Computed values

Q: What does r2SCAN give for I6O18Rb2Ti (#148)?
A: The bulk modulus is 28 GPa.

Q: What does DD-RSH-CAM with spin-orbit coupling give for LaBiGa2O6 (Cmc21)?
A: The calculated band gap is 4.6 eV.

Q: What does r2SCAN give for Li2NbNi9Sb2Zn4 (#139)?
A: The net magnetic moment is 0.0 μB/atom.

Q: What does r2SCAN give for La16O23(O2) (P1)?
A: The shear modulus is 42 GPa and the Young's modulus is 113 GPa.

Task: estimate the r2SCAN result for Ge2KLa5O6Zn2 (#164).
Answer: formation energy -2.4 eV/atom

Q: What does HSE06 give for CI2Pr2 (#164) (remark: 4f levels left out)?
A: The calculated band gap is 0.9 eV.

Task: estimate the r2SCAN result for BePt5Ta (#123).
Answer: net magnetic moment 0.0 μB/atom

Task: estimate the r2SCAN result for Cl2F2Ti (#88).
Answer: net magnetic moment 0.0 μB/atom

Q: What does r2SCAN give for CaHf6Li18Mg2N24Zr6 (#164)?
A: The net magnetic moment is 0.0 μB/atom.

Task: estimate the r2SCAN+rVV10 result for a neutral vacancy on the cadmium sublattice (V_{Cd}) in Cd3Cs2S4 (#68).
Answer: change of the net moment by a vacancy 0.00 μB

Task: estimate the r2SCAN result for InMn2N (#139).
Answer: density 6.82 g/cm³, energy above competing phases 25 meV/atom, cohesive energy 3.77 eV/atom and states at Fermi level 0.41 per eV per atom

Q: What does r2SCAN+rVV10 give for Mg2SnSe4 (P4122)?
A: The net magnetic moment is 0.0 μB/atom.

Q: What does r2SCAN+rVV10 give for B16O2RbSc7Ta2 (#166)?
A: The density is 5.56 g/cm³, the cohesive energy is 6.69 eV/atom and the states at Fermi level is 0.153 per eV per atom.

Task: estimate the PBEsol result for the Hf2N4YZr(01-18) surface (#166).
Answer: surface energy 1.6 J/m2

Q: What does the study of doping limits (r2SCAN+rVV10, against HSE06's band edges) give for Hg36O38 (#1)?
A: The p-type doping limit above the valence-band top is 1.54 eV, the n-type doping limit below the conduction-band bottom is 1.11 eV and the lower doping limit is 1.11 eV.

Task: estimate the evGW0 from r2SCAN result for Ga5O6N (P63mc).
Answer: least direct gap by evGW0 4.90 eV

Q: What does the study of a defect (r2SCAN, against HSE06's band edges, with one trapped carrier's self-interaction removed) give for a phosphorus-on-sulfur substitution (P_{S}) in zinc-blende beryllium sulphide?
A: The defect's formation energy in mid-gap, under the growth that favours it is 1.02 eV.

Q: What does r2SCAN give for the Bi2Pd(101) surface (#58) (slab: large)?
A: The adsorption energy of H by r2SCAN is 0.33 eV, the adsorption energy of CO by r2SCAN is -0.48 eV and the adsorption energy of H less that of CO by r2SCAN is 0.81 eV.

Q: What does HSE06 give for O8SnTe3 (#206)?
A: The net magnetic moment is 0.0 μB/atom.

Q: What does r2SCAN give for Al2O6W (#60)?
A: The shear modulus is 131 GPa and the Young's modulus is 333 GPa.

Task: estimate the r2SCAN+U, scaled to measurement result for B2Ca2O7Si (#113).
Answer: energy of Mn²⁺'s emission from r2SCAN+U 2.07 eV

Q: What does r2SCAN give for Na3TaO4 (Pmn21)?
A: The calculated least direct gap is 4.60 eV.

Task: estimate the r2SCAN+rVV10 result for AgRh2Se4 (#12).
Answer: density 7.76 g/cm³, energy above competing phases 16 meV/atom and cohesive energy 4.09 eV/atom

Q: What does r2SCAN give for Co4Fe3Mn (#166)?
A: The volume is 12 Å³/atom.